Y2Sc4AlGaN8 (No. 1) by DFT-LDA (remark: doubtful: it includes the strain energy of another functional's geometry) → excess enthalpy over a mechanical mixture of Cm YSc2AlN4 and Cm YSc2GaN4 0.955 meV per atom